Q: What does PBEsol give for SnSi3 (Cm) (on the lattice of GeSi3)?
A: The lowest ω_opt(Γ) (< 0 if imaginary) is 28.97 1/cm.

Task: estimate the PBEsol result for AlScNAs (No. 160) (keeping the GaAlNAs lattice).
Answer: electronic DOS in a window of about ±0.2 eV centered on the Fermi energy 0.182 states/eV per atom

Task: estimate the HSE06 result for FeYOSe2 (No. 12) (remark: doubtful: the cell isn't fully relaxed).
Answer: net magnetic moment μ 0.61 μB/atom

Task: estimate the r2SCAN result for GaKC2O6 (No. 148) (remark: without LO-TO splitting).
Answer: highest phonon wavenumber at q = 0 (without LO–TO splitting) 1422 1/cm

Q: What does PBEsol give for Hf4PbGe (I422)?
A: The compression modulus is 128 GPa.

Task: estimate the HSE12 result for WFePb2O6 (No. 225).
Answer: highest spin moment of any atom 4.045 μ_B

Task: estimate the PBEsol result for CdRb2F2Br2 (No. 139) (keeping the Rb2CdF2Cl2 lattice).
Answer: calculated smallest valence-to-conduction band gap at the same k-point 3.337 eV

Q: What does r2SCAN give for Mg3ZnS4 (R-3m) (remark: without LO-TO splitting)?
A: The highest phonon wavenumber at q = 0 (without LO–TO splitting) is 396 1/cm.

Task: estimate the PBEsol result for SrLi2SiS4 (No. 121).
Answer: static εr 9.4

Task: estimate the r2SCAN-L result for CuMnN (No. 129) (at 12 GPa).
Answer: mean atomic volume 9.5 Å3/atom

Task: estimate the r2SCAN result for Fe2Ni3Ag (P4/mmm) (remark: doubtful: it relaxed to a cell whose proportions differ from the given one's by over 8%).
Answer: net magnetic moment μ 1.37 μB/atom

Q: What does PET-OMat-S (machine-learned potential) give for MgBaO2 (No. 152)?
A: The lattice thermal conductivity at 300 K, averaged over x, y and z is 2.824 W/(m·K), the in-plane (⊥ c) lattice thermal conductivity at 300 K is 2.695 W/(m·K), the c-axis phonon thermal conductivity κph at T = 300 K is 3.082 W/(m·K) and the directionally averaged lattice thermal conductivity at 300 K without isotope scattering is 2.837 W/(m·K).